Simulation summary

Task: estimate the rev-vdW-DF2 result for the band of the Si-Cl stretch of Cl bonded to Si (mixed with the motion of the slab's own bonds; one mode per cell) at the reacting site before the step Cl* + H* → HCl(g) (at two bonded surface atoms (Si-Cl and Si-H)) on otherwise H-terminated Si(110) (cell area 1.3 nm²).
Answer: mean length of the bonds involved in the stretch 2.109 angstrom

Q: What does r2SCAN+rVV10 give for the band of the C-C stretch of CH3 bonded to C (mixed with the N-C stretch of CH3 bonded to N; one mode per cell) at the reacting site after the step O-H* + Hf(NEtMe)4 → O-Hf(NEtMe)3* + HNEtMe on amorphous SiO2 with 4.1 OH per nm² (1.5 nm² cell) (remark: one small patch, and a learned potential made the glass; the product may have lower forms)?
A: The mean length of the bonds involved in the stretch is 1.518 angstrom, the k_∥ (Cartesian, interatomic, along the bond) is 19.2 eV/Å² and the contribution of the assigned motion to the band is 34 %.

Task: estimate the PBEsol result for the band of the antisymmetric C-H stretch of CH3 bonded to Si (4 modes per cell) at the reacting site after the step N-H* + SiMe3Cl → N-SiMe2Cl* + CH4 on β-Si3N4(0001) with 6.0 NH2 and 6.0 NH per nm² (1.5 nm² cell) (remark: the product may have lower forms).
Answer: mean length of the bonds involved in the stretch 1.103 angstrom

Task: estimate the r2SCAN+rVV10 result for the band of the O-H stretch of hydrogen-bonded OH bonded to two Hf (one mode per cell) at the reacting site after the step OH* + EtSH → SEt* + H2O on hydroxylated monoclinic HfO2(-111) slab carrying 2.3 bridging and 2.3 terminal OH groups per square nanometer (cell area 1.3 nm²) (remark: the product may have lower forms).
Answer: mean length of the bonds involved in the stretch 0.990 angstrom, k_∥ (Cartesian, interatomic, along the bond) 36.9 eV/Å² and length of the H···O hydrogen bond 1.81 angstrom